Calculated properties

VMgO₂ [No. 12], +2% uniaxial strain along [100], other dimensions held by PBEsol+U => net spin moment 0.00 μB/atom
Al₂BiScO₆ [No. 146] by LDA => harmonic mean of the directional hole effective masses 1.452 m_0, alloy formation enthalpy from the R3c parent compounds BiAlO₃ and ScAlO₃ 41.75 meV per atom
PdPtHfZn [No. 216], on the lattice of MgHfPtPd by r²SCAN+D3(BJ)-ATM => density of states within about 0.2 eV of the Fermi energy 0.484 states/eV per atom, Fermi-surface average of vF 6.234 10⁵ m/s
L12 PtNi3 [Pm-3m], +1.5% biaxial strain in the (001) plane, other dimensions held by MEAM (force field) => lowest Γ-point phonon frequency excluding acoustic modes (imaginary reported as negative) 151.0 cm⁻¹